DFT-PBEsol gives Ca3Ni8In4 (P63mc) a net spin moment of 0.0 μ_B/atom.

r2SCAN+rVV10 predicts that CaGeSe₂ (Pm) has a net spin moment of 0.0 μ_B/atom.

r2SCAN+rVV10 predicts that hafnium indium carbide MAX phase has a net spin moment of 0.0 μ_B/atom.

DFT-r2SCAN predicts that Al₅C₃N (P6₃/mmc) has a net spin moment of 0.0 μ_B/atom.

DFT-r2SCAN gives intermetallic PrNi₂Bi₂ (P4/nmm) (remark: 4f moments left out) a net spin moment of 0.0 μ_B/atom.

DFT-r2SCAN predicts that K2MgMoO2(PO4)2 (P1) has a net spin moment of 0.0 μ_B/atom.

DFT-r2SCAN gives intermetallic Sr₃Zn₃Al₂ (Cmcm) a net spin moment of 0.0 μ_B/atom.

r2SCAN+U+rVV10 predicts that K3MoCl6 (P21/c) has a net spin moment of 0.0 μ_B/atom.

r2SCANh predicts that the cadmium zinc oxide Cd₅ZnO₆ (C2/m) has a net spin moment of 0.0 μ_B/atom.

optB86b-vdW gives Sb₂S (P3̄m1) a net spin moment of 0.0 μ_B/atom.

DFT-HSE06 predicts that the zinc tin oxide Zn₂₆SnO₂₇ (F4̄3m) has a net spin moment of 0.0 μ_B/atom.

DFT-r2SCAN predicts that the barium hafnium nitride BaHf₄N₆ (Cmcm) has a net spin moment of 0.0 μ_B/atom.

DFT-r2SCAN predicts that gamma-lithium metaaluminate has a net spin moment of 0.0 μ_B/atom.

DFT-r2SCAN gives the yttrium tantalum ruthenium boride Y₂TaRu₅B₂ (P4/mbm) a net spin moment of 0.0 μ_B/atom.

r2SCAN+rVV10 gives CdSiSb2 (I-42d) a net spin moment of 0.0 μ_B/atom.

HSE06+D3 predicts that the cadmium zinc oxide CdZn₄O₅ (I4̄m2) has a net spin moment of 0.0 μ_B/atom.

DFT-r2SCAN gives intermetallic PrHfPt (P4/nmm) (remark: 4f moments left out) a net spin moment of 0.0 μ_B/atom.

DFT-r2SCAN predicts that Nb8FeRh23 (P4/mmm) has a net spin moment of 0.0 μ_B/atom.

revTPSS gives the molybdenum zinc nitride Mo₃Zn₂N (P4₁32) a net spin moment of 0.0 μ_B/atom.

DFT-r2SCAN gives the hafnium niobium nitride Hf₄NbN₅ (P6₃/mmc) a net spin moment of 0.0 μ_B/atom.

DFT-r2SCAN gives intermetallic TaNb₆In (Pm3̄) a net spin moment of 0.0 μ_B/atom.

DFT-HSE06 gives SrBi2Te4 (R-3m) a net spin moment of 0.0 μ_B/atom.

r2SCAN+rVV10 predicts that the platinum bismuth antimonide Pt₂Bi₃Sb (P2₁) has a net spin moment of 0.0 μ_B/atom.

DFT-r2SCAN gives calcium magnesium nitride (P3̄m1) a net spin moment of 0.0 μ_B/atom.

DFT-PBEsol gives intermetallic Tl₂PbBi (P4mm) a net spin moment of 0.0 μ_B/atom.

DFT-r2SCAN gives K3Os2O8 (C2/m) (remark: the magnetic order is undecided) a net spin moment of 0.0 μ_B/atom.

DFT-r2SCAN predicts that CdCu₂SiO₄ (Pc) has a net spin moment of 0.0 μ_B/atom.

r2SCANh predicts that the yttrium scandium selenide YScSe₂ (R3̄m) has a net spin moment of 0.0 μ_B/atom.

r2SCAN+rVV10 gives NdHBr₂ (P6₃/mmc) (remark: 4f moments left out) a net spin moment of 0.0 μ_B/atom.

DFT-r2SCAN gives HfSi29N40 (Pm) a net spin moment of 0.0 μ_B/atom.

DFT-r2SCAN gives Y2MgCo2 (Immm) a net spin moment of 0.0 μ_B/atom.

r2SCAN+rVV10 gives the bismuth zirconium oxide BiZrO₄ (P1̄) a net spin moment of 0.0 μ_B/atom.